Simulation summary

ZrAgAl (P-6m2, #187), (11-20)-oriented surface, 6.7 Å film by LDA => calculated electronic band gap 0.0 eV
Pb3SnS4 (P2_1/m, #11), (010)-oriented surface, 10.3 Å film by SCAN+rVV10 => ionization potential (IP) 4.8 eV
NiIn6Bi2 (P-62m, #189) by r2SCAN+rVV10 (remark: doubtful) => density of states within about 0.2 eV of the Fermi energy 0.394 states/eV per atom
MnCoPtGa (F-43m) by PBEsol => density of states within about 0.2 eV of the Fermi energy 0.242 states/eV per atom, average Fermi velocity 6.975 10⁵ m/s, near-E_F spin polarization 79.46 %, isotropic shear modulus μ (Hill approximation) 70.99 GPa, Young's modulus (Voigt–Reuss–Hill average) 191.0 GPa, C11 252.3 GPa
RhAs (rhodium monoarsenide), film, in (100) orientation,, about 11 Å thick, with Zr for the outermost As by PBEsol => average nearest-neighbor distance 2.457 Å, z_max − z_min of the atomic positions 10.60 Å, nearest-neighbor distance between a substituted site and the rest of the film 2.517 Å
SrMg2PtIn (I4mm) by HSE06 => density of states within about 0.2 eV of the Fermi energy 0.452 states/eV per atom
V5Se4 (I4/m) by HSE06 (remark: doubtful: it includes the strain energy of another functional's geometry) => formation energy from the elements -0.8 eV/atom
1T-silicon ditelluride, Cd(Si), 1 in 9 by LDA (VWN) (remark: doubtful) => density of states within about 0.4 eV of the Fermi energy 0.451 states/eV per atom
CrIr2Pd (R-3m, #166), (11-20)-oriented surface, 5.4 Å film by HSE06 => density of states within about 0.2 eV of the Fermi energy 0.668 states/eV per atom
Ga6Se5S, 2D sheet by PBEsol (remark: doubtful) => electron affinity χ 3.8 eV
Mn3Ni (P63/mmc) by r2SCAN => density of states within about 0.2 eV of the Fermi energy 0.614 states/eV per atom
Pd13Al9 (P-3m1, #164), Sn(Al) (site 1 of 3), 1 in 18 by SOGGA => density of states within about 0.4 eV of the Fermi energy 0.315 states/eV per atom
TlCdBr3 (Pnma, #62), (001)-oriented surface, 15.2 Å film by PBEsol => surface formation energy 0.1 J m-2
Na2PtS2 (Cmc2_1, #36) by HISS => calculated electronic band gap 2.8 eV
Ca2HgI4 (R-3m, #166) by PET-OMat-S (machine-learned potential) (remark: doubtful: it includes the strain energy of another functional's geometry) => formation energy from the elements -1.5 eV/atom
Ge3N4 (germanium nitride) (I4_1/amd, #141), Zn(Ge) (4-fold site), 1 in 12 by mBJ => total spin moment m_s of the cell 2 μB, largest local spin magnetic moment μ_spin 0.317 μB
Au2PdSn (I-4m2), (100) surface, 4.1 Å film by HSE06 (remark: doubtful: it includes the strain energy of another functional's geometry) => surface formation energy 0.9 J m-2
ScAu (Pm-3m), (110) surface, 4.7 Å film by PBEsol => density of states within about 0.2 eV of the Fermi energy 0.982 states/eV per atom
Ru2Si (C2/m, #12), (001)-oriented surface, 21.7 Å film by HSE06 => calculated electronic band gap 0.0 eV
NiGe4 (P4/nbm, #125), (101)-oriented surface, 7.6 Å film by WC (remark: doubtful: it includes the strain energy of another functional's geometry) => surface formation energy 0.7 J m-2
TiPt4Se5Te5 (P3m1, #156), P(Te) (site 2 of 5), 6.67% P by HSE06+D3(BJ) (remark: doubtful: the run may have ended in a false, metastable or unconverged electronic or spin state) => total spin moment m_s of the cell 0.026 μB, largest local spin magnetic moment μ_spin 0.035 μB
Y4Pt4GaSn (P4/m, #83) by PET-OMAD-S (machine-learned potential) => mean atomic volume 21 Å^3/atom
SrMgIn3 (I-4m2, #119), (100)-oriented surface, 4.7 Å film by SCAN+rVV10 (remark: doubtful) => WF 3.5 eV
Pb3Sn2SeTe4 (Imm2, #44), (010)-oriented surface, 12.6 Å film by PBEsol => surface formation energy 0.2 J m-2
LiC6 (P6/mmm, #191), (10-10)-oriented surface, 7.5 Å film by r2SCAN => average nearest-neighbor distance 1.484 Å, distance between the top and bottom atomic planes of the slab 6.108 Å, shortest interatomic distance 1.288 Å
PuWC2 (Pnma, #62), neutral V(Pu), 32-atom cell, from the pure elements by PBEsol => energy of formation 6.1 eV
MgAg2SnTe4 (I-42m, #121), In(Mg), 1 in 5 by HSE06 => calculated widest band gap in the vicinity of the Fermi level 0.592 eV, calculated energy gap between occupied and unoccupied states 0.000 eV
YPt2Cu (P4/mmm, #123), neutral V(Cu), 32-atom cell by r2SCAN => mean radial displacement of the defect's first coordination shell (positive outward) -0.006 Å, largest displacement of a host atom 0.117 Å
β-TaNO (P2_1/c, #14) by HSE06 => formation energy from the elements -2.0 eV/atom
YIrSi3 (I4mm, #107), (100)-oriented surface, 6.2 Å film by HSE06 => WF 4.2 eV
Ni7Al (I4/mmm), (100) surface, 8.7 Å film by r2SCAN+rVV10 (remark: doubtful: it includes the strain energy of another functional's geometry) => surface formation energy 2.8 J m-2
Cd2SnBr6 (C2/m), neutral Sn-on-Cd antisite, 36-atom cell, from the pure elements by LDA (remark: doubtful: it includes the strain energy of another functional's geometry) => energy of formation 0.2 eV